| Compound | Symmetry | Theory | Volume-normalised absorption cross-section of a small spherical particle in water over 400–700 nm [μm²/μm³] | Volume-normalised absorption cross-section of a small spherical particle in water over 700–1350 nm [μm²/μm³] |
|---|---|---|---|---|
| Sc4BBr5 | C2/m | r2SCAN | 13 | 7.6 |
| La3Mg4Ga4 | Immm | r2SCAN | 14 | 3.9 |
| ScNi2Si2 | P4/nmm | r2SCAN | 17 | 8.0 |
| ScMoCr4 | F-43m | r2SCAN | 7.8 | 2.1 |
| Y2Rh5SiB2 | P4/mbm | r2SCAN | 13 | 6.2 |
| ZrZnGa | P-6m2 | r2SCAN | 12 | 4.9 |
| Sc2Rh5InB2 | P4/mbm | r2SCAN | 14 | 4.9 |
| SrPt2Zn2 | I4/mmm | r2SCAN | 25 | 3.2 |
| Hf2TaAu | P4/mmm | r2SCAN | 18 | 4.5 |
| AuNb2S6 | C2/m | r2SCAN+rVV10 | 8.0 | 6.2 |
| Ni12Sn3Bi | P4/mmm | r2SCAN | 21 | 2.7 |
| TaV5Pt2 | P-4m2 | r2SCAN | 11 | 2.9 |
| TiCoIrGa | F-43m | r2SCAN | 6.5 | 4.4 |
| CaY2Pd9 | P4/mmm | r2SCAN | 11 | 6.7 |
| NbFeGa | Imma | r2SCAN | 13 | 4.5 |
| SrCuBi2 | P4/nmm | r2SCAN+rVV10 | 22 | 6.8 |
| Sr2Rh3CuSb4 | P-4m2 | r2SCAN | 29 | 7.5 |
| Ca2Mg5P3N2 | I4/mmm | r2SCAN | 2.5 | 14 |
| Tb3Ir3Ga8 | Immm | r2SCAN | 12 | 5.5 |
| Sc3S | Cmcm | r2SCAN | 20 | 6.2 |
| Sr2Pt2Al | Immm | r2SCAN | 27 | 7.1 |
| Mg8Ag2Sn | Imm2 | r2SCAN | 9.7 | 2.9 |
| NbPd14Au | P4/mmm | r2SCAN | 14 | 3.0 |
| Y6CuAu5 | Cmmm | r2SCAN | 30 | 6.4 |